transition-state theory on RPBE//r2SCAN+rVV10 predicts that the reaction GeH3Cl(g) → GeH3* + Cl* (dissociative adsorption; GeH3 goes to the Ge rest atom and Cl to the Ge adatom) at an adatom and the nearest rest atom (bare Ge and bare Ge) on clean Ge(111)-2×2 with adatoms (1.66 nm² cell) (remark: r2SCAN+rVV10 missed its lab check on barriers) has a log10 of the rate of crossing the barrier in s⁻¹ (from the gas at 1 Torr, per free site, 300 °C) of -2.9, a log10 of the rate of crossing the barrier in s⁻¹ (from the gas at 1 Torr, per free site, 400 °C) of -2.2 and a log10 of the rate of crossing the barrier in s⁻¹ (from the gas at 1 Torr, per free site, 500 °C) of -1.7.
transition-state theory on RPBE//r2SCAN+rVV10 predicts that the reaction Y-O-H* + SiCl4 → Y-O-SiCl3* + HCl (next cycle's ligand exchange; following O-H* + YCp3 → O-Y(C5H5)2* + CpH and then O-Y(C5H5)2* + H2O → O-Y(C5H5)(OH)* + CpH and then O-Y(C5H5)(OH)* + H2O → O-Y(OH)2* + CpH; the grafted Y is bonded to three O and one OH of the surface) on α-cristobalite SiO2(101) surface with 4.9 single silanol groups/nm² (1.63 nm² supercell) (remark: r2SCAN+rVV10 missed its lab check on barriers; a barrierless path may exist; a higher saddle may lie on the way; a surface group had already gained or lost an atom, unlike in the equation; the starting fragment isn't quite the equation's) has a log10 of the rate of crossing the barrier in s⁻¹ (from the gas at 1 Torr, per free site, 200 °C) of -5.4, a log10 of the rate of crossing the barrier in s⁻¹ (from the gas at 1 Torr, per free site, 300 °C) of -4.4 and a log10 of the rate of crossing the barrier in s⁻¹ (from the gas at 1 Torr, per free site, 400 °C) of -3.6.
transition-state theory on RPBE//r2SCAN+rVV10 gives the reaction N-H* + SiH2Me2 → N-SiHMe2* + H2 (first ligand exchange) on (0001) face of β-Si3N4 bearing 6.0 NH2 and 6.0 NH per 100 Å² (1.50 nm² supercell) (remark: r2SCAN+rVV10 missed its lab check on barriers) a log10 of the rate of crossing the barrier in s⁻¹ (from the gas at 1 Torr, per free site, 100 °C) of -26.2, a log10 of the rate of crossing the barrier in s⁻¹ (from the gas at 1 Torr, per free site, 200 °C) of -20.5, a log10 of the rate of crossing the barrier in s⁻¹ (from the gas at 1 Torr, per free site, 300 °C) of -16.8 and a log10 of the rate of crossing the barrier in s⁻¹ (from the gas at 1 Torr, per free site, 400 °C) of -14.1.
transition-state theory on HSE06-D3(BJ)//r2SCAN+rVV10 predicts that the reaction AsH3(g) → AsH2* + H* (dissociative adsorption; AsH2 goes to the Si atom and H to the Ge atom) at the two atoms of one dimer (bare Si and bare Ge) on clean Si0.5Ge0.5(001)-2×1, strained to the lattice of Si (−2.0%) (2.36 nm² cell) (remark: r2SCAN+rVV10 missed its lab check on barriers; one random arrangement of the alloy) has a log10 of the rate of crossing the barrier in s⁻¹ (from the gas at 1 Torr, per free site, 400 °C) of 4.6, a log10 of the rate of crossing the barrier in s⁻¹ (from the gas at 1 Torr, per free site, 600 °C) of 4.1, a log10 of the rate of crossing the barrier in s⁻¹ (from the gas at 1 Torr, per free site, 800 °C) of 3.9, a log10 of the rate of crossing the barrier in s⁻¹ (from the gas at 1 Torr, per free site, 1000 °C) of 3.7, a log10 of the rate constant of crossing the barrier in s⁻¹ (from the adsorbed state, 400 °C) of 7.1 and a log10 of the rate constant of crossing the barrier in s⁻¹ (from the adsorbed state, 600 °C) of 8.3.
transition-state theory on HSE06-D3(BJ)//r2SCAN+rVV10 predicts that the etch step (*Si)2(*SiCl)SiCl + HCl(g) → (*Si)2SiCl2 + *SiHCl (HCl breaking the Si-Si dimer bond; doped with As; As in place of a subsurface Si, two bonds from the site) on Si(100)-(2×1), with one Cl on each dimer atom (1.18 nm² cell) (remark: r2SCAN+rVV10 missed its lab check on barriers; a lower path may exist; a state is metallic, and so sensitive to the k-mesh; for very heavy doping, and the dopant's effect is uncertain by about 0.1 eV; its electronic state is in doubt) has a log10 of the rate of crossing the barrier in s⁻¹ (from the gas at 1 Torr, per free site, 25 °C) of -26.7, a log10 of the rate of crossing the barrier in s⁻¹ (from the gas at 1 Torr, per free site, 250 °C) of -14.0, a log10 of the rate of crossing the barrier in s⁻¹ (from the gas at 1 Torr, per free site, 600 °C) of -7.2, a log10 of the rate constant of crossing the barrier in s⁻¹ (from the adsorbed state, 25 °C) of -21.0 and a log10 of the rate constant of crossing the barrier in s⁻¹ (from the adsorbed state, 250 °C) of -7.4.